{"compound": "Sr3Au4In2", "space_group": "C2/m", "method": "DFT (r2SCAN)", "intraband plasma frequency [eV]": 3.71, "root-mean-square Fermi velocity [×10⁵ m/s]": 5.02, "resistivity–mean free path product (ρλ) [×10⁻¹⁶ Ω m²]": 20.4, "plasma frequency along the direction where it is lowest [eV]": 2.64, "largest principal value of ωp [eV]": 4.74, "figure of merit ρλ along the optimal transport axis [×10⁻¹⁶ Ω m²]": 12.3}
{"compound": "hexagonal NaPd3Sn2", "space_group": "P6mm", "method": "DFT (r2SCAN)", "intraband plasma frequency [eV]": 4.29, "root-mean-square Fermi velocity [×10⁵ m/s]": 5.00, "resistivity–mean free path product (ρλ) [×10⁻¹⁶ Ω m²]": 17.3, "plasma frequency along the direction where it is lowest [eV]": 3.07, "largest principal value of ωp [eV]": 6.03, "figure of merit ρλ along the optimal transport axis [×10⁻¹⁶ Ω m²]": 11.1}
{"compound": "Ag2Au2Zn", "space_group": "C2/c", "method": "DFT (r2SCAN)", "intraband plasma frequency [eV]": 7.33, "root-mean-square Fermi velocity [×10⁵ m/s]": 11.5, "resistivity–mean free path product (ρλ) [×10⁻¹⁶ Ω m²]": 10.9, "plasma frequency along the direction where it is lowest [eV]": 7.08, "largest principal value of ωp [eV]": 7.56, "figure of merit ρλ along the optimal transport axis [×10⁻¹⁶ Ω m²]": 10.5}
{"compound": "rhombohedral Ag7ZnF12", "space_group": "R-3", "method": "DFT (r2SCAN)", "intraband plasma frequency [eV]": 0.77, "root-mean-square Fermi velocity [×10⁵ m/s]": 1.21, "resistivity–mean free path product (ρλ) [×10⁻¹⁶ Ω m²]": 106, "plasma frequency along the direction where it is lowest [eV]": 0.74, "largest principal value of ωp [eV]": 0.78, "figure of merit ρλ along the optimal transport axis [×10⁻¹⁶ Ω m²]": 105}
{"compound": "orthorhombic Ca2Rh4Sn3", "space_group": "Cmce", "method": "DFT (r2SCAN)", "intraband plasma frequency [eV]": 2.61, "root-mean-square Fermi velocity [×10⁵ m/s]": 3.68, "resistivity–mean free path product (ρλ) [×10⁻¹⁶ Ω m²]": 28.1, "plasma frequency along the direction where it is lowest [eV]": 2.51, "largest principal value of ωp [eV]": 2.72, "figure of merit ρλ along the optimal transport axis [×10⁻¹⁶ Ω m²]": 27.1}
{"compound": "PdCuAl3", "space_group": "Cmc21", "method": "DFT (r2SCAN)", "intraband plasma frequency [eV]": 3.47, "root-mean-square Fermi velocity [×10⁵ m/s]": 6.33, "resistivity–mean free path product (ρλ) [×10⁻¹⁶ Ω m²]": 28.9, "plasma frequency along the direction where it is lowest [eV]": 2.91, "largest principal value of ωp [eV]": 4.19, "figure of merit ρλ along the optimal transport axis [×10⁻¹⁶ Ω m²]": 19.4}
{"compound": "monoclinic Hf5TaC4", "space_group": "C2/m", "method": "DFT (r2SCAN)", "intraband plasma frequency [eV]": 2.89, "root-mean-square Fermi velocity [×10⁵ m/s]": 3.02, "resistivity–mean free path product (ρλ) [×10⁻¹⁶ Ω m²]": 21.9, "plasma frequency along the direction where it is lowest [eV]": 2.42, "largest principal value of ωp [eV]": 3.42, "figure of merit ρλ along the optimal transport axis [×10⁻¹⁶ Ω m²]": 16.1}
{"compound": "tetragonal Mg2HfRh5B2", "space_group": "P4/mbm", "method": "DFT (r2SCAN)", "intraband plasma frequency [eV]": 3.38, "root-mean-square Fermi velocity [×10⁵ m/s]": 5.02, "resistivity–mean free path product (ρλ) [×10⁻¹⁶ Ω m²]": 23.8, "plasma frequency along the direction where it is lowest [eV]": 2.91, "largest principal value of ωp [eV]": 4.16, "figure of merit ρλ along the optimal transport axis [×10⁻¹⁶ Ω m²]": 16.0}